{"formula": "Pd8AuIn2(001) slab", "sg": "#12", "case": "18.1 Å thick layer", "xc": "r2SCAN meta-GGA", "mean nearest-neighbour distance [Å]": 2.730, "extent of the slab's atomic coordinates along the surface normal [Å]": 17.28, "separation of the closest pair of atoms [Å]": 2.700}
{"formula": "La2Pd2SiAs", "sg": "P-6m2", "case": "(11-20) surface, 8.6 Å film", "xc": "optPBE-vdW", "density of states N(E) averaged over approximately E_F ± 0.2 eV [states/eV per atom]": 0.722}
{"formula": "Ca2YAu3", "sg": "#65", "xc": "DFT (PBEsol)", "cell volume per atom [A^3/atom]": 22.6}
{"formula": "Co2N (dicobalt nitride)", "sg": "#58", "case": "(100) surface plane, 4.2 Å thick layer", "xc": "DFT (PBEsol)", "remark": "doubtful: the average over energy may be far from the value at the Fermi level itself, and can even change the other way", "density of states N(E) averaged over approximately E_F ± 0.2 eV [states/eV per atom]": 1.226}
{"formula": "ZrCoGe", "sg": "Pnma", "xc": "r²SCAN+rVV10", "density of states N(E) averaged over approximately E_F ± 0.4 eV [states/eV per atom]": 0.664}
{"formula": "LiSnBr3", "sg": "#2", "case": "I_Br defect (next to 1 Li), 1-in-18 replacement", "xc": "r²SCAN+SOC", "calculated maximum bandgap in the neighbourhood of the Fermi energy [eV]": 2.723, "calculated occupied-unoccupied gap [eV]": 2.723}
{"formula": "D03 Fe3Ge", "case": "Ag_Fe defect (next to 4 Fe and 4 Ge), x_Ag = 4.17%", "xc": "DFT (PBEsol)", "a-axis lattice constant [Å]": 5.675, "average nearest-neighbor distance at the 8-coordinate dopant site [Å]": 2.563, "per-atom volume change ΔV/V_0 [%]": 2.319}
{"formula": "LaY5As6(010) slab", "sg": "#12", "case": "18.5 Å thick layer", "xc": "DFT (PBEsol)", "work function Φ [eV]": 3.97}
{"formula": "CdSnO3 (cadmium metastannate)", "sg": "#161", "xc": "DFT (PBEsol)", "cell volume per atom [A^3/atom]": 12.5}
{"formula": "K2Mg3SiP4", "sg": "#5", "case": "Ag_Mg defect (site 1 of 3), 1-in-9 replacement", "xc": "OFR2", "remark": "doubtful: it includes the strain energy of another functional's geometry", "substitution energy [eV]": 2.08}
{"formula": "Zr2Co2Sn", "sg": "#127", "xc": "r2SCAN meta-GGA", "density of states N(E) averaged over approximately E_F ± 0.2 eV [states/eV per atom]": 0.742}
{"formula": "Cu5Ge", "sg": "#12", "case": "V_Cu^{×} defect (site 1 of 3), 36-atom cell, Cu-rich growth conditions", "xc": "PET-OMat-S (machine-learned potential)", "defect formation enthalpy ΔH_f [eV]": 0.69}
{"formula": "Cs2LiYI6", "sg": "#225", "xc": "HSE06 hybrid DFT", "calculated maximum bandgap in the neighbourhood of the Fermi energy [eV]": 4.054, "calculated occupied-unoccupied gap [eV]": 4.054}
{"formula": "TaWS3Se", "sg": "#1", "case": "Cl_Se defect (next to 2 Ta and 1 W), 1-in-4 replacement", "xc": "HSE06+D3(BJ)", "density of states N(E) averaged over approximately E_F ± 0.4 eV [states/eV per atom]": 0.259}
{"formula": "Pd12CuSn6", "sg": "#148", "case": "V_Sn^{×} defect, 38-atom host supercell", "xc": "HSE06 hybrid DFT", "density of states N(E) averaged over approximately E_F ± 0.4 eV [states/eV per atom]": 0.290}
{"formula": "Ti10Sn7", "sg": "#162", "case": "Mo_Ti defect (14-fold site), 1-in-20 replacement", "xc": "SG4", "substitution energy [eV]": 0.73}
{"formula": "La2WMoC3", "sg": "Cm", "case": "(010) surface, 5.1 Å film", "xc": "r2SCAN meta-GGA", "work function Φ [eV]": 2.75}
{"formula": "LiLa2MoO6", "sg": "P21/c", "xc": "vdW-DF2", "largest atomic spin magnetic moment [Bohr magnetons]": 0.703}
{"formula": "Ca2LaN2", "sg": "#166", "xc": "r2SCAN meta-GGA", "formation energy from the elements [eV per atom]": -1.13}
{"formula": "Rb2VCl4Br2", "sg": "#139", "case": "Sr_Rb defect, 1-in-8 replacement", "xc": "HSE06 hybrid DFT", "net spin magnetisation per cell [Bohr magnetons]": 5, "largest atomic spin magnetic moment [Bohr magnetons]": 1.791}
{"formula": "La4SnSe3", "sg": "I4/mmm", "case": "Sb substituting for Sn, 1 in 4", "xc": "DFT (PBEsol)", "density of states N(E) averaged over approximately E_F ± 0.4 eV [states/eV per atom]": 0.514}
{"formula": "BaYPt2P2", "sg": "#164", "case": "P_i^{×} defect, 24-atom simulation cell, with respect to the elemental phases", "xc": "revTPSS", "remark": "doubtful: it includes the strain energy of another functional's geometry", "defect formation enthalpy ΔH_f [eV]": 1.47}
{"formula": "ZrTiN(001) slab", "sg": "#12", "case": "19.7 Å thick layer", "xc": "r²SCAN+SOC", "work function Φ [eV]": 3.76}
{"formula": "Y5PtTe4(110) slab", "sg": "#139", "case": "11.9 Å thick layer", "xc": "BEEF-vdW", "density of states N(E) averaged over approximately E_F ± 0.2 eV [states/eV per atom]": 0.641}